First-principles data

crystal  system  method  result
monoclinic ZrO2(-111), initially bare, with O replaced by 2 Cl at 3.0 per nm²  recoil ejection of ZrCl from the surface, kick along the outward normal to the group ZrCl as a whole with ligands that it shared with its neighbours, which has 4 Zr-O, 1 Zr-Cl and 1 Cl-Zr bonds to the surface and whose Zr lies 2.35 Å below the highest atom, 1.33 nm² cell at 0 K, one trajectory after a recoil of 21.91 eV, the departing fragment being the kicked atoms with any ligands that hung on them, less any that have broken away  r2SCAN molecular dynamics  sphere-projected magnetic moment of the leaving fragment at 89.89 fs 0.00 Bohr magnetons; sphere-projected magnetic moment of the leaving fragment at 112.39 fs 0.00 Bohr magnetons; sphere-projected magnetic moment of the leaving fragment at 136.26 fs 0.00 Bohr magnetons; sphere-projected magnetic moment of the leaving fragment at 173.95 fs 0.00 Bohr magnetons; sphere-projected magnetic moment of the leaving fragment at 224.61 fs 0.00 Bohr magnetons; sphere-projected magnetic moment of the leaving fragment at 302.43 fs 0.09 Bohr magnetons
H-modified Al(111) (14.5 H nm⁻² added to the bare surface)  recoil ejection of AlH from the surface, kick along the outward normal to the group AlH as a whole, which has 3 Al-H bonds to the surface and whose Al lies 1.58 Å below the highest atom, 0.83 nm² cell at 0 K, one trajectory after a recoil of 4.146 eV, the departing fragment being the kicked atoms with any ligands that hung on them, less any that have broken away  r2SCAN molecular dynamics  sphere-projected magnetic moment of the leaving fragment at 116.72 fs 0.12 Bohr magnetons; sphere-projected magnetic moment of the leaving fragment at 141.55 fs 0.02 Bohr magnetons